Simulation summary

Sc₄FeGa (C2/c), (110) face, 12.5 Å thick film | r²SCAN | work function Φ 3.4 eV
Mg₂CdHgTe₄ (I-4), neutral magnesium-site vacancy (VMg) (site 2 of 2), 32 atoms per supercell, pure elements as reference | r²SCAN (remark: doubtful) | defect formation energy 3.9 eV
CaCl2-type PtO₂, (001) face, 6.3 Å thick film | r²SCAN | mean nearest-neighbour (NN) spacing 1.951 Å | slab thickness between the outermost nuclei 4.854 Å | separation of the closest pair of atoms 1.939 Å
Nb₄Co₃Ni₃Al₂ (Pm) | r²SCAN | theoretical band gap Eg 0.0 eV
BaIr2Sn2 (Fddd) | r2SCAN+D3(BJ) | V/N 25 Å^3/atom
SrMg₂Pt (R3m), gold replacing platinum (AuPt), 1/8 substitution | r²SCAN | density of states N(E) averaged over approximately EF ± 0.4 eV 0.545 states/eV per atom
LiN₃ (C2/m) | r2SCAN+D3(BJ) | average electron effective mass 1.32 m_e
Ag₆TaNbTe₈ (P-4m2), lead replacing silver (PbAg) (site 1 of 3), 1/12 substitution | r²SCAN | largest single-site spin moment (m_max) 0.444 Bohr magnetons
NiAgZn₄ (C2/m), (100) face, 8.6 Å thick film | OFR2 (remark: doubtful) | density of states N(E) averaged over approximately EF ± 0.2 eV 0.358 states/eV per atom
stannite-type Cu₂CdSnSe₄, cobalt replacing copper (CoCu), 1/8 substitution | r²SCAN | substitution energy 0.6 eV
Ta₅WC₆ (C2/m), (100) face, 14.1 Å thick film | r²SCAN | density of states N(E) averaged over approximately EF ± 0.2 eV 0.282 states/eV per atom
WMo3 (Fm-3m) | GGA-PBEsol (remark: doubtful: two programs disagree under PBEsol) | reflectance (589 nm) 52.99 % | 589 nm refractive index 3.984 | extinction coefficient k at 589 nm 3.010 | extinction coefficient k at 193 nm 2.884
K₄ThO₄ (C2/m), (010) face, 7.5 Å thick film | HSEsol+SOC | ionisation energy 3.4 eV
Ni₆Cu₃Sn₂Sb (P-3m1), (10-10) face, 10.8 Å thick film | r2SCAN+rVV10 | density of states N(E) averaged over approximately EF ± 0.2 eV 0.612 states/eV per atom
TaNb₄Cu₄Si₄ (I4/m) | HSE | density of states N(E) averaged over approximately EF ± 0.4 eV 0.238 states/eV per atom
CuBi4Te7 (P-3m1), Ge substituting for Bi (site 2 of 2), 1 in 12 | r2SCAN+D3(BJ) | unit-cell parameter a 4.272 Å | lattice parameter c 23.92 Å | ⟨dNN⟩ (dopant site, 6-fold coordination) 3.023 Å | relative change in mean atomic volume -1.778 %